DFT results

We ran PBEsol on NbRh2Cu (Fm-3m) and found that its bulk elastic modulus is 242 GPa.
We ran PBEsol on InIr2Sc (No. 123) and found that its bulk elastic modulus is 195 GPa.
When Rh2PtAl (P4/mmm) is calculated with PBEsol, the second-order elastic constant C13 is 219.3 GPa, the second-order elastic constant C33 is 320.1 GPa, the second-order elastic constant C44 is 164.1 GPa, the orientationally averaged unscreened plasma frequency is 5.978 eV, the Drude ħω_p (ab-plane component) is 5.862 eV and the Drude plasma frequency for light polarized along c is 6.204 eV.
When BiCd2Ca2K4Sb3 (No. 42) is calculated with PBEsol (remark: doubtful), the directional harmonic mean hole mass ⟨1/m_h*⟩⁻¹ is 0.259 m_0.